{"compound": "biaxially strained (+1.5%) clean Si(001)-(2×1)", "system": "reaction SiHCl3(g) → SiHCl2* + Cl* (dissociative adsorption; the two halves go to the two atoms of one dimer) at whichever two nearby dimer atoms give the lowest path (bare Si and bare Si), in-plane supercell area 2.44 nm²", "method": "transition-state theory on HSE06-D3(BJ)//r²SCAN+rVV10", "remark": "r2SCAN+rVV10 missed its lab check on barriers; a barrierless path may exist", "log10 of the rate constant of crossing the barrier in s⁻¹ (from the adsorbed state, 800 °C)": 11.4, "log10 of the rate constant of crossing the barrier in s⁻¹ (from the adsorbed state, 1000 °C)": 11.5}